Simulation summary

compound & system & theory & remark & result \\
\hline
substitutional N on one Si site 4.4 Å below the Si-terminated (112) surface of tetragonal MoSi$_2$ & N moves off-site on relaxation & rev-vdW-DF2 & this method missed its lab check on pure metals & ΔE$_{sub}$ (N from NH$_3$(g) − 3/2 H$_2$(g), Si to Si(s)) 3.81 eV \\
As in place of one Rh atom 0.7 Å below the stepped Rh(211) surface & - & rev-vdW-DF2 & this method missed its lab check on pure metals & ΔE$_{sub}$ (As from AsH$_3$(g) − 3/2 H$_2$(g), Rh to Rh(s)) -2.35 eV; impurity segregation energy, E(this site) − E(same site type 4.5 Å deep) -1.60 eV \\
Sc in place of one Si atom 4.9 Å below the Ni/Si-terminated NiSi(111) surface & axes b < a < c & rev-vdW-DF2 & this method missed its lab check on pure metals & substitution energy of Sc for Si relative to bulk Sc and bulk Si 0.05 eV \\
substitutional Pd atom in the top layer of Mo(110) & - & RPBE on rescaled rev-vdW-DF2 geometries & the same calculation in rev-vdW-DF2 missed its lab check on pure metals & substitution energy of Pd for Mo relative to bulk Pd and bulk Mo -0.45 eV; impurity segregation energy, E(this site) − E(same site type 4.4 Å deep) -1.32 eV \\